First-principles data

DFT-PBE predicts that RbH2PO4 [P21/m] has an average distance from Rb to its 17 nearest neighbors of 3.294 Å.